Relaxed structures from a DFT study of these cases:
- an O vacancy with added S near the interface of amorphous La2O3 on amorphous SiO2
- an O vacancy near the interface of amorphous La2O3 on amorphous SiO2

They can include metastable forms and reference structures, such as a clean host or a free molecule. Learned potentials proposed many of the starting structures, and made any amorphous part.

A periodic cell (La36O123SSi35, charge +1, net moment 1 μB), relaxed in HSE06:
195
Lattice="11 0 0 0 11 0 0 0 26.0342" pbc="T T T"
O 4.584 5.738 0.016
Si 1.358 3.863 0.071
La 4.908 10.418 0.079
O 5.699 8.082 0.281
O 0.968 8.15 0.353
La 1.331 0.855 0.469
O 7.41 10.787 0.589
La 8.713 2.965 0.749
O 9.97 0.398 0.834
O 0.106 3.252 0.892
O 2.716 3.328 0.854
La 10.336 6.413 0.881
O 3.036 10.507 1.12
La 2.816 6.966 1.382
O 6.105 3.217 1.54
O 8.786 4.928 2.186
La 7.254 8.94 2.453
O 5.399 10.537 2.455
O 0.918 6.083 2.584
O 9.517 8.242 2.561
O 8.607 2 2.834
La 6.473 5.241 2.786
O 4.108 5.65 2.933
O 1.284 0.877 2.969
La 10.06 0.007 3.285
La 2.716 3.77 3.329
La 6.362 1.498 3.402
O 2.822 8.278 3.364
La 3.146 10.594 3.459
O 6.437 7.41 3.983
O 4.096 2.187 4.08
La 9.616 3.849 4.18
La 0.15 7.505 4.19
O 7.941 10.209 4.358
O 6.966 3.938 4.545
O 0.969 3.611 4.866
La 4.044 7.071 4.901
O 0.353 9.749 4.928
O 10.075 1.597 5.045
O 3.563 4.86 5.62
O 9.969 5.759 5.607
O 6.242 1.275 5.797
La 1.18 1.477 5.815
O 1.804 7.299 6.033
La 7.46 8.475 6.024
La 5.306 3.41 6.15
O 2.98 10.746 6.078
La 8.418 0.981 6.459
La 1.401 5.079 6.729
O 5.323 8.152 6.722
La 1.393 9.35 6.979
La 4.963 10.598 7.537
O 8.682 3.038 7.609
O 7.392 10.258 7.617
O 10.663 0.069 7.718
O 1.439 2.769 7.738
La 8.779 5.571 7.747
O 8.856 7.878 7.839
O 6.21 4.91 8.001
O 4.96 1.997 8.288
O 10.884 5.22 8.574
O 3.126 9.247 8.597
O 2.85 5.38 8.834
La 4.72 6.789 8.875
La 9.332 9.8 9.124
La 10.511 2.8 9.229
La 6.95 2.996 9.267
La 3.114 2.94 9.354
O 5.107 9.142 9.596
O 8.785 1.354 10.077
O 8.572 4.527 10.089
La 1.133 6.055 10.4
O 0.255 8.77 10.514
O 2.317 1.189 10.717
O 1.093 3.736 10.729
La 2.486 9.764 10.802
O 6.062 6.528 10.93
O 3.086 7.336 11.118
O 8.499 9.725 11.376
La 6.446 8.643 11.546
O 4.055 3.81 11.578
O 6.559 2.784 11.651
S 5.117 0.059 11.923
La 7.964 5.25 12.091
La 8.336 1.108 12.225
La 1.923 2.599 12.509
Si 5.322 3.375 12.503
O 10.658 6.328 12.616
La 10.238 8.781 12.675
La 4.094 6.199 12.785
O 10.959 1.521 12.97
O 1.543 9.734 13.062
O 8.788 3.34 13.236
O 5.873 4.702 13.23
O 1.891 5.064 13.208
O 8.121 7.573 13.301
O 4.639 2.374 13.644
Si 4.793 0.759 13.84
Si 0.53 5.674 13.822
O 5.638 7.798 13.754
O 9.501 10.723 13.98
O 3.362 0.254 14.405
Si 10.575 0.847 14.397
Si 7.061 7.771 14.53
Si 2.057 10.263 14.483
O 10.669 4.563 14.645
Si 9.407 3.522 14.705
O 6.089 0.483 14.774
O 0.936 6.891 14.891
O 0.886 0.192 15.148
O 9.925 2.083 15.281
O 7.301 9.19 15.296
O 3.497 6.415 15.42
O 2.496 8.962 15.357
O 8.225 4.15 15.64
O 7.308 6.63 15.662
Si 2.201 7.427 15.747
Si 6.7 10.526 15.948
O 5.603 4.785 16.207
Si 7.196 5.175 16.352
Si 4.195 5.453 16.6
O 7.835 0.333 16.764
O 3.067 4.348 16.949
O 5.455 10.19 16.916
O 2.059 7.402 17.358
O 0.97 2.888 17.748
O 7.601 5.176 17.937
O 4.436 6.445 17.852
Si 8.296 1.151 18.077
O 9.901 1.336 18.153
O 7.582 2.6 18.165
Si 2.374 3.551 18.177
Si 3.299 7.461 18.421
Si 5.185 9.884 18.472
O 3.423 2.402 18.6
O 3.904 8.928 18.578
Si 10.756 2.564 18.776
O 9.765 3.847 18.896
Si 8.145 3.958 18.864
O 6.532 9.185 19.078
O 4.837 0.257 19.251
O 7.856 0.386 19.419
O 1.967 4.536 19.405
Si 3.767 1.34 19.766
O 2.817 6.95 19.845
Si 7.608 9.934 20.038
O 2.428 0.576 20.247
O 0.362 2.198 20.242
O 9.055 9.23 20.25
O 7.638 4.067 20.396
Si 2.494 5.541 20.551
O 4.395 2.202 20.986
Si 1.11 1.026 21.087
O 3.836 4.852 21.114
O 0.341 8.224 21.227
O 0.061 10.816 21.179
Si 10.269 9.426 21.331
O 6.822 10.116 21.427
O 1.476 5.94 21.755
Si 4.402 3.553 21.865
Si 7.463 3.821 21.978
Si 1.342 7.491 22.269
O 2.871 8.088 22.269
O 5.888 3.875 22.355
O 1.659 1.537 22.525
O 8.011 2.367 22.485
O 8.162 5.001 22.812
O 9.555 9.418 22.769
Si 6.314 10.071 22.921
O 4.765 9.674 23.144
O 3.525 3.322 23.211
Si 3.877 8.353 23.484
O 6.4 0.532 23.605
Si 2.477 2.177 23.773
O 4.9 7.167 23.846
O 0.836 7.771 23.775
O 7.184 9.005 23.761
Si 7.564 1.652 23.881
O 9.022 7.121 24.024
Si 8.769 8.694 23.95
Si 8.327 5.669 24.273
O 8.803 0.871 24.601
O 1.374 2.959 24.691
O 3.384 1.323 24.801
O 0.978 10.321 24.797
O 6.984 2.708 24.921
O 3.053 8.659 24.861
O 6.896 5.969 25.006
Si 1.351 8.805 24.977
O 9.22 4.882 25.314
Si 5.54 6.811 25.319
O 9.195 9.305 25.38
La 4.862 3.459 25.717
O 1.368 5.438 25.936
Si 8.841 10.82 25.889

A periodic cell (La36O123SSi35, charge +1, net moment 1 μB), relaxed in HSE06:
195
Lattice="11 0 0 0 11 0 0 0 26.0342" pbc="T T T"
La 4.931 10.465 0.023
Si 1.373 3.863 0.067
O 5.677 8.125 0.244
O 0.954 8.181 0.295
La 1.351 0.836 0.464
O 7.422 10.814 0.55
O 9.975 0.417 0.84
La 8.748 2.985 0.787
O 2.744 3.331 0.835
O 0.132 3.236 0.898
La 10.352 6.438 0.883
O 3.053 10.43 1.072
La 2.824 7.105 1.357
O 6.068 3.344 1.559
O 8.858 4.92 2.214
O 5.419 10.665 2.412
O 9.478 8.175 2.525
La 7.283 9.051 2.473
O 0.979 6.152 2.558
La 6.529 5.403 2.763
O 1.308 0.815 2.944
O 8.587 2.03 2.907
O 4.16 5.791 2.916
La 10.1 0.054 3.312
La 2.77 3.972 3.261
La 6.315 1.663 3.369
O 2.795 8.336 3.367
La 3.229 10.589 3.414
O 6.416 7.539 3.992
O 3.876 2.23 4.201
La 9.646 3.884 4.229
La 0.129 7.5 4.213
O 7.974 10.223 4.389
O 6.902 4.134 4.518
O 1.036 3.786 4.787
La 4.029 7.173 4.936
O 0.176 9.707 4.939
O 10.275 1.653 5.069
La 1.515 1.626 5.554
O 3.606 4.984 5.64
O 6.408 1.539 5.653
O 9.972 5.765 5.65
La 7.46 8.478 6.04
O 2.994 10.674 5.99
O 1.771 7.35 6.074
La 5.351 3.517 6.189
La 8.466 0.96 6.35
La 1.465 5.129 6.753
O 5.294 8.167 6.779
La 1.302 9.466 6.979
O 7.406 10.293 7.541
O 1.649 2.701 7.64
O 8.747 3 7.626
La 8.834 5.555 7.826
La 4.889 10.405 7.76
O 8.84 7.864 7.852
O 10.576 0.158 7.971
O 6.26 4.929 8.039
O 5.066 2 8.318
O 10.947 5.086 8.611
O 2.891 9.565 8.655
O 2.897 5.282 8.903
La 10.625 2.498 8.99
La 4.873 6.747 8.962
La 9.167 9.777 9.175
La 7.047 2.946 9.307
La 3.24 2.954 9.34
O 5.569 8.909 9.582
O 8.827 1.381 10.129
O 8.462 4.649 10.126
La 1.124 5.819 10.457
O 0.102 8.661 10.598
O 1.18 3.424 10.686
La 2.295 9.498 10.8
O 2.667 1.062 10.946
O 5.985 6.495 11.134
O 3.03 7.263 11.107
O 8.452 9.795 11.475
O 4.075 3.793 11.638
La 6.385 8.719 11.607
O 6.551 2.674 11.71
S 4.769 0.067 11.783
La 7.953 5.28 12.155
La 8.447 1.151 12.283
La 1.968 2.637 12.645
Si 5.339 3.319 12.553
O 10.565 6.245 12.662
La 10.151 8.735 12.745
La 4.16 6.176 12.788
O 0.046 1.485 13.074
O 1.836 5.045 13.129
O 1.437 9.667 13.133
O 8.839 3.353 13.283
O 5.887 4.621 13.314
O 8.075 7.553 13.359
O 4.612 2.307 13.67
Si 4.694 0.683 13.784
Si 0.501 5.638 13.834
O 5.583 7.801 13.868
O 9.498 10.723 14.038
O 3.29 0.218 14.424
Si 10.595 0.808 14.485
Si 2.005 10.195 14.528
O 6.048 0.292 14.591
Si 7.026 7.751 14.593
O 10.736 4.506 14.717
Si 9.438 3.505 14.761
O 0.944 6.854 14.875
O 0.863 0.108 15.263
O 9.935 2.061 15.336
O 3.491 6.335 15.412
O 2.524 8.899 15.366
O 7.327 9.148 15.382
O 8.257 4.139 15.691
O 7.287 6.596 15.704
Si 2.212 7.365 15.742
Si 6.673 10.513 15.903
O 5.612 4.719 16.237
Si 7.196 5.144 16.389
Si 4.201 5.396 16.605
O 7.764 0.431 16.665
O 5.432 10.238 16.895
O 3.067 4.297 16.954
O 2.055 7.333 17.349
O 0.951 2.868 17.747
O 4.443 6.409 17.839
Si 8.254 1.165 18.022
O 7.596 5.179 17.972
O 9.862 1.333 18.124
O 7.551 2.613 18.182
Si 2.358 3.52 18.185
Si 3.304 7.427 18.4
Si 5.166 9.873 18.444
O 3.891 8.904 18.514
O 3.399 2.369 18.616
Si 10.732 2.54 18.769
O 9.753 3.829 18.912
Si 8.135 3.956 18.892
O 6.502 9.153 19.052
O 4.814 0.223 19.258
O 7.814 0.346 19.327
O 1.957 4.519 19.401
Si 3.754 1.309 19.781
O 2.84 6.928 19.833
Si 7.593 9.912 19.992
O 0.344 2.164 20.228
O 9.047 9.223 20.204
O 2.416 0.546 20.265
O 7.628 4.075 20.42
Si 2.5 5.524 20.541
O 4.397 2.174 20.992
Si 1.094 1.006 21.091
O 3.84 4.824 21.097
O 0.335 8.208 21.171
O 0.043 10.797 21.18
Si 10.254 9.402 21.296
O 6.839 10.127 21.395
O 1.487 5.94 21.741
Si 4.396 3.531 21.864
Si 7.453 3.834 22
Si 1.344 7.5 22.225
O 2.868 8.11 22.218
O 5.876 3.861 22.375
O 1.642 1.534 22.521
O 8.021 2.392 22.506
O 9.537 9.369 22.73
O 8.135 5.025 22.833
Si 6.325 10.086 22.888
O 4.768 9.702 23.09
O 3.51 3.314 23.203
Si 3.875 8.383 23.431
O 6.423 0.54 23.587
O 0.826 7.797 23.722
O 7.178 9.015 23.743
Si 2.47 2.164 23.77
O 4.906 7.204 23.798
Si 7.576 1.663 23.895
Si 8.76 8.697 23.945
O 8.997 7.124 24.077
Si 8.293 5.675 24.302
O 8.835 0.894 24.586
O 1.374 2.947 24.692
O 3.386 1.308 24.788
O 3.042 8.686 24.799
O 0.969 10.352 24.753
Si 1.342 8.834 24.92
O 6.984 2.693 24.957
O 6.847 5.961 25.016
O 9.181 4.881 25.342
Si 5.506 6.852 25.289
O 9.213 9.335 25.352
La 4.875 3.54 25.695
O 1.369 5.436 25.932
Si 8.862 10.845 25.871
O 4.514 5.803 26.003

A periodic cell (La36O123SSi35), relaxed in HSE06:
195
Lattice="11 0 0 0 11 0 0 0 26.0342" pbc="T T T"
Si 1.357 3.869 0.066
La 4.891 10.422 0.098
O 5.686 8.088 0.252
O 0.966 8.16 0.342
La 1.331 0.863 0.481
O 7.404 10.807 0.579
O 9.969 0.399 0.83
La 8.706 2.984 0.758
O 2.714 3.332 0.848
O 0.102 3.253 0.876
La 10.327 6.426 0.897
O 3.013 10.482 1.116
La 2.809 6.969 1.381
O 6.118 3.251 1.534
O 8.796 4.936 2.177
La 7.267 8.953 2.44
O 5.382 10.543 2.442
O 9.507 8.188 2.528
O 0.916 6.078 2.579
O 8.616 2.032 2.834
La 6.492 5.278 2.809
O 1.305 0.911 2.948
O 4.115 5.67 2.911
La 10.069 0.042 3.296
La 2.74 3.784 3.34
La 6.37 1.501 3.4
O 2.778 8.272 3.36
La 3.129 10.59 3.483
O 6.423 7.449 3.971
O 4.118 2.205 4.081
La 9.645 3.876 4.181
La 0.18 7.525 4.191
O 7.941 10.224 4.301
O 7.004 4.047 4.571
O 1.007 3.622 4.877
La 4.027 7.094 4.91
O 0.341 9.774 4.862
O 10.11 1.627 5.043
O 3.583 4.879 5.607
O 10.011 5.754 5.605
O 6.358 1.412 5.72
La 1.217 1.498 5.827
O 1.808 7.307 6.042
La 7.432 8.525 6.013
O 2.962 10.739 6.02
La 5.338 3.431 6.164
La 8.458 1.025 6.482
O 5.262 8.215 6.69
La 1.432 5.091 6.753
La 1.353 9.381 6.999
O 8.716 3.068 7.635
O 7.402 10.285 7.553
O 10.6 0.04 7.729
La 8.802 5.581 7.731
La 4.911 10.451 7.716
O 1.431 2.767 7.762
O 8.861 7.891 7.772
O 6.279 4.949 8.011
O 4.987 2.039 8.3
O 10.902 5.248 8.586
O 2.934 9.603 8.646
O 2.869 5.354 8.85
La 4.839 6.762 8.949
La 9.242 9.783 9.118
La 10.513 2.835 9.274
La 6.966 3.005 9.29
La 3.117 2.93 9.377
O 5.62 8.885 9.522
O 8.767 1.369 10.087
O 8.594 4.528 10.119
La 1.161 6.082 10.4
O 0.206 8.714 10.537
O 2.275 1.239 10.784
O 1.084 3.775 10.766
La 2.37 9.796 10.796
O 6.047 6.401 11.05
O 3.136 7.374 11.082
O 8.524 9.756 11.421
La 6.467 8.628 11.528
O 4.061 3.803 11.601
O 6.565 2.782 11.677
S 5.098 0.039 11.834
La 7.946 5.225 12.127
La 8.344 1.089 12.24
La 1.91 2.636 12.546
Si 5.319 3.354 12.531
O 10.675 6.319 12.639
La 10.213 8.755 12.704
La 4.138 6.205 12.766
O 10.957 1.503 12.992
O 1.484 9.679 13.107
O 1.923 5.086 13.235
O 8.791 3.313 13.271
O 5.858 4.651 13.312
O 8.134 7.523 13.345
O 4.626 2.313 13.631
Si 4.785 0.695 13.771
Si 0.548 5.67 13.838
O 5.631 7.775 13.817
O 9.503 10.714 14.032
O 3.371 0.181 14.363
Si 10.585 0.835 14.423
Si 2.044 10.229 14.497
O 10.701 4.535 14.649
Si 7.064 7.747 14.556
O 6.09 0.407 14.699
Si 9.429 3.506 14.726
O 0.933 6.869 14.933
O 0.909 0.195 15.173
O 9.952 2.077 15.316
O 7.33 9.162 15.329
O 3.509 6.403 15.441
O 2.493 8.945 15.392
O 8.257 4.147 15.672
O 7.312 6.619 15.704
Si 2.208 7.406 15.767
Si 6.704 10.511 15.918
O 5.619 4.757 16.241
Si 7.211 5.161 16.373
Si 4.212 5.44 16.609
O 7.819 0.359 16.729
O 5.46 10.198 16.901
O 3.078 4.337 16.961
O 2.068 7.376 17.381
O 0.977 2.88 17.753
O 4.453 6.428 17.868
Si 8.294 1.15 18.05
O 7.616 5.175 17.959
O 9.902 1.327 18.144
O 7.588 2.6 18.163
Si 2.378 3.547 18.185
Si 3.316 7.446 18.428
Si 5.191 9.88 18.454
O 3.423 2.398 18.614
O 3.914 8.919 18.567
Si 10.761 2.548 18.774
O 9.775 3.832 18.908
Si 8.155 3.95 18.872
O 6.534 9.176 19.066
O 4.84 0.249 19.241
O 7.854 0.376 19.386
O 1.965 4.536 19.409
Si 3.776 1.328 19.77
O 2.842 6.943 19.858
Si 7.608 9.933 20.023
O 0.369 2.178 20.238
O 9.054 9.23 20.24
O 2.439 0.561 20.253
O 7.642 4.057 20.399
Si 2.501 5.535 20.557
O 4.412 2.185 20.989
Si 1.119 1.012 21.09
O 3.839 4.832 21.113
O 0.323 8.206 21.22
O 0.073 10.799 21.175
Si 10.264 9.419 21.327
O 6.826 10.132 21.41
O 1.483 5.939 21.759
Si 4.409 3.538 21.869
Si 7.469 3.82 21.981
Si 1.336 7.492 22.266
O 2.855 8.109 22.25
O 5.893 3.872 22.353
O 1.664 1.53 22.524
O 8.021 2.369 22.484
O 8.166 5.007 22.804
O 9.545 9.427 22.761
Si 6.307 10.087 22.903
O 4.754 9.694 23.099
O 3.53 3.308 23.208
Si 3.868 8.378 23.46
O 6.397 0.546 23.587
O 7.171 9.017 23.742
Si 2.479 2.169 23.779
O 4.893 7.191 23.81
O 0.83 7.779 23.768
Si 7.563 1.657 23.881
Si 8.755 8.706 23.942
O 9.005 7.133 24.004
Si 8.316 5.681 24.265
O 8.803 0.873 24.59
O 1.377 2.963 24.683
O 3.382 1.315 24.806
O 3.048 8.682 24.836
O 0.965 10.332 24.785
O 6.98 2.715 24.914
O 6.873 5.975 24.974
Si 1.346 8.82 24.97
O 9.205 4.9 25.31
Si 5.519 6.822 25.288
O 9.179 9.313 25.372
La 4.864 3.475 25.737
O 1.366 5.442 25.925
Si 8.837 10.831 25.886
O 4.55 5.752 26

A periodic cell (La36O123SSi35, charge -2), relaxed in HSE06:
195
Lattice="11 0 0 0 11 0 0 0 26.0342" pbc="T T T"
Si 1.408 3.843 0.078
O 5.615 8.132 0.17
O 0.991 8.205 0.249
O 7.391 10.755 0.446
La 1.284 0.805 0.475
O 9.938 0.346 0.845
La 8.769 3.003 0.804
O 0.155 3.177 0.855
O 2.762 3.309 0.871
La 10.397 6.482 0.916
O 3.018 10.438 1.008
La 2.895 7.188 1.369
O 6.199 3.358 1.526
O 8.962 4.896 2.249
O 5.404 10.802 2.275
O 9.362 8.127 2.438
La 7.17 9.055 2.402
O 1.05 6.293 2.56
La 6.6 5.443 2.764
O 1.211 0.653 2.868
O 8.668 2.004 2.872
O 4.21 5.795 2.854
La 2.765 4.089 3.341
O 3.16 8.454 3.256
La 3.257 10.713 3.372
La 10.042 10.944 3.379
La 6.459 1.619 3.452
O 6.433 7.531 3.987
O 7.768 10.362 4.148
O 3.78 2.209 4.245
La 9.563 3.796 4.306
La 10.856 7.299 4.327
O 6.933 4.114 4.41
O 0.97 3.935 4.805
La 4.059 7.241 4.945
O 10.35 1.568 5.067
O 10.477 9.386 5.189
La 1.582 1.744 5.611
O 3.644 5.003 5.571
O 9.618 5.771 5.581
O 6.709 1.707 5.682
O 2.54 10.643 5.763
O 1.701 7.333 5.912
La 7.51 8.514 6.003
La 5.428 3.566 6.218
La 8.678 0.941 6.541
O 5.326 8.197 6.729
La 1.626 5.159 6.902
La 1.145 9.372 7.003
O 7.39 10.312 7.529
O 1.598 2.733 7.698
O 8.986 2.9 7.799
La 8.941 5.536 7.927
O 8.667 7.809 7.869
O 6.421 4.923 7.951
O 5.065 2.201 8.142
La 5.018 10.249 8.112
O 10.485 10.985 8.105
O 0.142 5.848 8.546
O 2.852 9.44 8.617
O 3.084 5.209 8.83
La 5.076 6.569 9.005
La 7.131 2.862 9.311
La 8.933 9.609 9.313
La 10.805 2.079 9.389
La 3.246 2.815 9.375
O 5.992 8.658 9.486
O 8.427 4.675 10.13
O 8.724 1.282 10.307
O 1.752 1.117 10.506
La 1.191 5.971 10.513
O 1.127 3.697 10.672
O 10.917 8.787 10.652
La 2.148 9.776 10.768
S 4.92 0.272 10.87
O 5.928 6.449 11.223
O 3.07 7.424 11.214
O 4.047 3.851 11.574
O 8.201 9.707 11.61
O 6.554 2.901 11.654
La 6.092 8.798 11.688
La 7.846 5.211 12.181
La 7.954 1.017 12.394
La 2.039 2.532 12.474
Si 5.266 3.334 12.533
O 10.653 6.298 12.651
La 4.081 6.166 12.832
La 10.05 8.752 12.782
O 1.296 9.665 13.106
O 0.199 1.667 13.256
O 8.717 3.217 13.332
O 1.848 4.973 13.259
O 5.773 4.6 13.395
O 8.043 7.422 13.409
O 4.565 2.205 13.469
Si 0.494 5.619 13.853
O 9.457 10.883 13.949
O 5.54 7.751 13.963
O 3.209 0.207 14.134
Si 10.585 0.889 14.511
Si 1.951 10.235 14.455
O 5.981 0.317 14.6
Si 7.008 7.72 14.617
O 10.588 4.566 14.698
Si 9.369 3.481 14.765
Si 4.434 1.223 14.878
O 0.914 6.826 14.937
O 0.778 0.046 15.287
O 2.49 8.926 15.302
O 7.372 9.17 15.289
O 9.9 2.09 15.436
O 3.473 6.379 15.449
O 8.193 4.15 15.7
Si 2.186 7.413 15.733
O 7.264 6.649 15.825
Si 6.665 10.511 15.832
O 5.591 4.748 16.296
Si 7.175 5.164 16.422
O 7.779 0.392 16.645
Si 4.183 5.44 16.619
O 5.509 10.098 16.903
O 3.04 4.361 16.993
O 2.048 7.426 17.354
O 0.985 2.819 17.748
O 4.432 6.455 17.858
Si 8.277 1.139 17.973
O 7.607 5.165 18.008
O 9.886 1.289 18.133
O 7.588 2.59 18.159
Si 2.369 3.517 18.183
Si 3.286 7.464 18.406
Si 5.2 9.85 18.45
O 3.442 2.412 18.641
O 3.895 8.926 18.599
Si 10.757 2.502 18.754
O 9.787 3.799 18.895
Si 8.166 3.924 18.877
O 6.503 9.12 19.128
O 4.866 0.237 19.221
O 7.825 0.331 19.285
O 1.92 4.486 19.419
Si 3.81 1.318 19.759
O 2.795 6.911 19.816
Si 7.623 9.921 19.985
O 2.472 0.553 20.25
O 0.36 2.133 20.224
O 9.081 9.227 20.173
O 7.681 4.027 20.416
Si 2.497 5.502 20.525
O 4.458 2.162 20.987
Si 1.145 0.994 21.077
O 3.855 4.81 21.055
O 0.327 8.165 21.141
O 0.121 10.759 21.157
Si 10.285 9.392 21.268
O 6.932 10.209 21.404
O 1.506 5.914 21.748
Si 4.427 3.531 21.843
Si 7.482 3.798 21.992
Si 1.354 7.483 22.198
O 2.865 8.119 22.156
O 5.904 3.886 22.34
O 1.68 1.531 22.508
O 8.013 2.341 22.487
O 9.559 9.389 22.694
O 8.189 4.963 22.835
Si 6.35 10.09 22.866
O 4.791 9.693 22.971
O 3.536 3.318 23.173
Si 3.884 8.399 23.359
O 6.416 0.521 23.61
O 4.894 7.204 23.723
O 0.845 7.795 23.69
O 7.193 8.99 23.689
Si 2.511 2.167 23.762
Si 7.584 1.64 23.899
O 9.025 7.111 23.948
Si 8.778 8.683 23.89
Si 8.317 5.685 24.278
O 8.853 0.864 24.558
O 1.427 2.954 24.68
O 3.056 8.736 24.715
O 0.953 10.361 24.684
O 3.437 1.306 24.757
O 7.006 2.695 24.934
O 6.864 6.017 24.943
Si 1.359 8.856 24.873
Si 5.49 6.854 25.221
O 9.229 9.297 25.303
O 9.182 4.936 25.363
La 4.899 3.52 25.783
Si 8.854 10.801 25.842
O 4.516 5.786 25.919
O 1.384 5.413 25.953
La 4.897 10.52 26.013

A periodic cell (La36O123SSi35, charge +3, net moment 1 μB), relaxed in HSE06:
195
Lattice="11 0 0 0 11 0 0 0 26.0342" pbc="T T T"
La 4.901 10.416 0.048
Si 1.325 3.815 0.107
O 4.586 5.732 0.051
La 1.283 0.786 0.33
O 0.953 8.143 0.331
O 5.67 8.087 0.313
O 7.391 10.751 0.633
La 8.689 2.973 0.722
O 9.957 0.36 0.836
O 0.101 3.133 0.919
O 2.701 3.313 0.875
La 10.274 6.461 0.854
O 3.018 10.582 1.116
La 2.779 6.934 1.357
O 6.036 3.236 1.557
O 8.747 4.96 2.167
La 7.177 8.925 2.515
O 5.386 10.518 2.484
O 0.824 6.131 2.611
O 9.488 8.336 2.618
La 6.428 5.258 2.739
O 8.537 2.018 2.808
O 4.071 5.673 2.947
La 9.852 0.037 3.243
O 1.173 0.792 3.191
La 2.722 3.796 3.333
La 6.286 1.554 3.387
O 2.747 8.241 3.361
La 3.171 10.518 3.45
O 4.054 2.19 4.072
O 6.345 7.428 4.067
La 0.182 7.584 4.142
La 9.575 3.889 4.164
O 6.914 3.976 4.528
O 7.907 10.192 4.465
O 0.562 10.038 4.674
O 0.933 3.603 4.826
La 3.998 7.051 4.927
O 9.967 1.626 5.059
O 3.524 4.86 5.62
O 9.969 5.744 5.634
La 1.109 1.473 5.731
O 6.19 1.293 5.817
O 3.043 10.756 5.938
O 1.752 7.331 6.047
La 7.313 8.465 6.138
La 5.308 3.465 6.169
La 8.378 0.937 6.505
La 1.338 5.071 6.71
O 5.209 8.024 6.912
La 1.504 9.4 7.006
La 4.875 10.817 7.399
O 8.595 3.008 7.647
O 10.614 10.821 7.623
O 1.357 2.728 7.744
La 8.749 5.537 7.747
O 7.251 10.269 7.731
O 8.689 7.826 7.897
O 6.157 4.868 8.082
O 4.925 2.04 8.267
O 10.851 5.228 8.585
O 3.102 9.721 8.594
O 2.85 5.31 8.779
La 4.745 6.603 8.902
La 9.309 9.709 9.159
La 6.943 2.909 9.338
La 10.479 2.864 9.272
La 3.051 2.92 9.353
O 8.833 1.332 10.09
O 8.55 4.466 10.129
La 1.143 6.082 10.4
O 0.202 8.649 10.49
O 1.09 3.753 10.747
La 2.317 9.842 10.732
O 2.349 1.238 10.843
O 6.161 6.712 10.924
O 3.152 7.266 10.945
O 8.605 9.747 11.479
O 4.626 9.91 11.491
S 5.357 0.368 11.632
O 4.128 3.845 11.552
O 6.571 2.639 11.766
La 6.589 8.685 11.814
La 8.089 5.279 12.134
La 8.529 1.117 12.281
Si 5.367 3.413 12.513
La 1.933 2.675 12.562
O 10.631 6.279 12.625
La 4.138 6.272 12.744
La 10.287 8.738 12.772
O 10.982 1.514 12.947
O 1.523 9.652 13.047
O 1.942 5.149 13.142
O 5.944 4.76 13.164
O 8.87 3.387 13.277
O 8.176 7.577 13.411
Si 4.914 0.817 13.732
O 4.671 2.418 13.667
Si 0.577 5.691 13.816
O 5.704 7.78 13.878
O 3.528 0.104 14.085
O 9.66 10.687 14.075
Si 10.708 0.854 14.417
Si 2.168 10.227 14.392
O 6.193 0.407 14.623
O 10.794 4.548 14.666
Si 7.125 7.753 14.663
Si 9.502 3.536 14.752
O 0.978 6.943 14.838
O 1.121 0.295 15.062
O 10.043 2.09 15.284
O 2.604 8.96 15.305
O 3.529 6.388 15.377
O 7.37 9.191 15.379
O 8.322 4.155 15.694
Si 2.262 7.431 15.712
O 7.4 6.622 15.769
Si 6.743 10.558 15.937
O 5.662 4.776 16.178
Si 7.252 5.149 16.41
Si 4.239 5.431 16.569
O 7.849 0.418 16.721
O 3.12 4.314 16.904
O 5.462 10.294 16.874
O 2.097 7.405 17.314
O 0.978 2.915 17.72
O 4.466 6.435 17.812
O 7.605 5.165 17.994
Si 8.318 1.17 18.076
O 9.921 1.357 18.131
Si 2.4 3.547 18.142
O 7.591 2.607 18.199
Si 3.339 7.464 18.381
Si 5.2 9.916 18.428
O 3.936 8.937 18.491
O 3.418 2.38 18.585
Si 10.778 2.58 18.762
O 9.781 3.853 18.922
Si 8.162 3.951 18.914
O 6.548 9.203 19.015
O 4.844 0.258 19.25
O 7.889 0.37 19.397
O 2.016 4.557 19.352
Si 3.765 1.332 19.763
O 2.867 6.968 19.814
Si 7.611 9.923 20.014
O 0.394 2.202 20.218
O 2.437 0.556 20.258
O 9.047 9.209 20.259
O 7.645 4.053 20.439
Si 2.532 5.553 20.506
O 4.382 2.204 20.984
Si 1.108 1.019 21.069
O 3.863 4.862 21.098
O 0.356 8.23 21.216
O 0.045 10.82 21.163
Si 10.272 9.421 21.321
O 6.798 10.102 21.395
O 1.492 5.93 21.699
Si 4.394 3.557 21.857
Si 7.449 3.809 22.011
Si 1.353 7.467 22.234
O 2.883 8.064 22.267
O 5.874 3.85 22.391
O 1.627 1.541 22.518
O 8.004 2.36 22.525
O 8.132 4.997 22.849
O 9.579 9.401 22.776
Si 6.315 10.041 22.896
O 3.496 3.342 23.2
O 4.768 9.648 23.164
Si 3.883 8.322 23.482
O 6.398 0.49 23.614
Si 2.453 2.192 23.744
O 7.19 8.968 23.726
O 0.849 7.7 23.756
Si 7.539 1.627 23.898
O 4.904 7.141 23.871
Si 8.773 8.677 23.938
O 9.044 7.106 24.058
Si 8.324 5.667 24.295
O 8.777 0.862 24.639
O 1.357 2.949 24.703
O 0.963 10.265 24.727
O 3.347 1.317 24.774
O 3.049 8.63 24.862
Si 1.347 8.75 24.933
O 6.939 2.664 24.953
O 6.915 5.984 25.072
O 9.224 4.867 25.328
Si 5.539 6.809 25.347
O 9.17 9.285 25.383
La 4.818 3.452 25.685
Si 8.807 10.789 25.904
O 1.296 5.397 26.017
